First-principles data

Calculations on Mg15Y in #187 with SG4 yield a density of states within about 0.4 eV of the Fermi level of 0.479 states/eV per atom.
Calculations on a neutral Mo-on-Nb antisite in TiNbMo6 in P4/mmm (32-atom cell) with r2SCAN meta-GGA yield a density of states within about 0.4 eV of the Fermi level of 0.601 states/eV per atom.
With HSE06 hybrid DFT, we obtain for Nb2O2F3 in #15 (remark: doubtful: this method may have relaxed the cell to another structure than the given one) a density of states within about 0.4 eV of the Fermi level of 0.049 states/eV per atom.
With DFT-LDA, we obtain for the point defect In(Mg) in SrMgAu2Ga2 in #164 (sublattice concentration 1/9) a density of states within about 0.4 eV of the Fermi level of 0.389 states/eV per atom.
With r2SCAN meta-GGA, we obtain for a freestanding sheet of Sn3CuO4 a density of states within about 0.4 eV of the Fermi level of 0.120 states/eV per atom.
With r²SCAN+SOC, we obtain for Ti2TaGe in P4/mmm a density of states within about 0.4 eV of the Fermi level of 0.773 states/eV per atom.
With DFT-LDA, we obtain for Ti3VPdSi3 in #6 a density of states within about 0.4 eV of the Fermi level of 0.917 states/eV per atom.
Calculations on the point defect Pb(Al) (site 2 of 5) in La2AuAl7 in #99 (sublattice concentration 1/28) with optB88-vdW yield a density of states within about 0.4 eV of the Fermi level of 0.426 states/eV per atom.